Computed values

Task: estimate the r2SCAN+rVV10 result for Sr3In2P4 (Pnnm).
Answer: ρ<sub>calc</sub> 4.27 g/cm³, formation energy ΔE<sub>cp</sub> relative to the most competing phases -12 meV/atom and energy of cohesion 3.84 eV per atom
Experimentally, Sr3In2P4 (Pnnm) has a density of 4.28 g/cm³ (orthorhombic, X-ray density).

Task: estimate the DFT (r2SCAN) result for Li3NbO4 (Fmm2).
Answer: enthalpy of formation -2.57 eV per atom

Task: estimate the hybrid DFT (HSE06) result for chalcopyrite ZnSnP<sub>2</sub> (I-42d, #122).
Answer: theoretical E<sub>g</sub> 1.69 eV
Experiment gives ZnSnP2 (I-42d) a band gap of 1.45 eV (298 K).

Task: estimate the Boltzmann equation in PET-MAD, on a structure that the potential relaxed and DFT didn't result for BaPdF<sub>4</sub> (I4/mcm, #140) (temperature: 300).
Answer: MLIP-BTE fraction of phonon thermal conductivity arising from intermode tunneling at 300 K 12 %, 4-phonon scattering normalised by total scattering for heat-transporting modes at 300 K (phonon Boltzmann equation, MLFF) 20 % and thermal-conductivity-weighted median phonon mean free path at 300 K from the BTE with a machine-learning interatomic potential 21.3 nm

Q: What does hybrid DFT (HSE06) give for Na<sub>2</sub>CdSnTe<sub>4</sub> (I-42m, #121)?
A: The theoretical minimum direct band gap is 1.16 eV.

Task: estimate the DFT (r2SCAN) result for Ni12Zn2P7 (R-3).
Answer: magnetization M 0.00 Bohr magnetons per atom

Task: estimate the DFT (PBEsol) result for BaC<sub>6</sub> (P6/mmm, #191).
Answer: volume per atom 12.1 Å3/atom

Q: What does hybrid DFT (HSE06) give for GaSeCl (Pnnm)?
A: The theoretical minimum direct band gap is 3.73 eV.

Q: What does r2SCAN with independent particles and HSE06's gap, where absorption reaches 1 per μm give for InBO<sub>2</sub> (P6<sub>3</sub>/m, #176) (remark: by direct transitions alone, 0.15 eV above the indirect gap)?
A: The photon energy at which the absorption coefficient reaches 1 μm⁻¹ is 2.47 eV.

Task: estimate the DFT (r2SCAN) result for CsPbI<sub>3</sub> (P6<sub>3</sub>/mmc, #194).
Answer: optical dielectric constant 4.21

Q: What does DFT (r2SCAN) give for Ba<sub>2</sub>Rh<sub>3</sub>Ir<sub>2</sub>B<sub>4</sub> (Fmmm, #69)?
A: The volume per atom is 15.2 Å3/atom.

Q: What does DFT (PBEsol) give for La<sub>2</sub>Cu<sub>2</sub>Cd (P4/mbm, #127)?
A: The electron-phonon-coupling-weighted log-average phonon energy is 8.7 meV, the defect-free London length λ<sub>L</sub> is 70 nm, the coherence length ξ of the defect-free superconductor is 125 nm, the Fermi-surface variation of the superconducting energy gap Δ is 25 % and the product λ⟨ω²⟩ of EPC constant and mean square phonon frequency is 73 meV².

Task: estimate the r2SCAN, for the best-conducting or the mean polarisation result for MgHg<sub>2</sub>Cd<sub>3</sub>Zn<sub>2</sub> (Amm2, #38).
Answer: lowest plasmon energy ħω_p (highest-conductivity or averaged polarization) 8.50 eV

Task: estimate the DFT (r2SCAN) result for MgTi2O2(AsO4)2 (P21/c).
Answer: magnetization M 0.00 Bohr magnetons per atom

Q: What does mBJ give for LiAlS<sub>4</sub> (P2<sub>1</sub>/c, #14)?
A: The theoretical TB-mBJ direct–fundamental bandgap difference ΔE<sub>g</sub> is 0.00 eV.

Task: estimate the Boltzmann equation in PET-MAD, on a structure that the potential relaxed and DFT didn't result for RbMg<sub>2</sub>BiTe (I4mm, #107) (temperature: 300).
Answer: MLIP-BTE fraction of phonon thermal conductivity arising from intermode tunneling at 300 K 5 %, 4-phonon scattering normalised by total scattering for heat-transporting modes at 300 K (phonon Boltzmann equation, MLFF) 22 % and thermal-conductivity-weighted median phonon mean free path at 300 K from the BTE with a machine-learning interatomic potential 11.1 nm

Q: What does r2SCAN+rVV10 give for La<sub>2</sub>RuI (R-3m, #166)?
A: The enthalpy of formation is -0.86 eV per atom.

Task: estimate the r2SCAN+rVV10 result for NaCaTaSeS3 (Pnma).
Answer: volume per atom 26.7 Å3/atom

Task: estimate the r2SCAN+D4 with independent particles and HSE06's gap, at 589 nm result for WS<sub>2</sub> (R-3m, #166) (gap: HSE06, wavelength: 589, thickness: 500).
Answer: real part of the refractive index at 589 nm (provided the direct gap exceeds the photon energy) 3.74 and refractive-index anisotropy Δn at 589 nm (when below the direct energy gap) 1.277

Task: estimate the r2SCAN+D4 result for P<sub>2</sub>Se<sub>2</sub>S (P1, #1).
Answer: magnetization M 0.00 Bohr magnetons per atom

Task: estimate the DFT (PBEsol) result for PtHg<sub>2</sub> (P4/mmm, #123).
Answer: room-temperature resistivity 8.2 μΩ·cm

Task: estimate the DFT (PBE) result for HfSe (P-6m2).
Answer: ρ<sub>calc</sub> 10.94 g/cm³, formation energy ΔE<sub>cp</sub> relative to the most competing phases -59 meV/atom, energy of cohesion 5.68 eV per atom and DOS at the Fermi level 0.06 per eV per atom

Task: estimate the hybrid DFT (HSE06) result for CNCl (Pmmn, #59).
Answer: theoretical E<sub>g</sub> 7.15 eV

Task: estimate the hybrid DFT (HSE06) result for MoO3 (I4mm).
Answer: theoretical E<sub>g</sub> 0.95 eV
As measured, MoO3 (α, Pnma) has a band gap of 3.1 eV.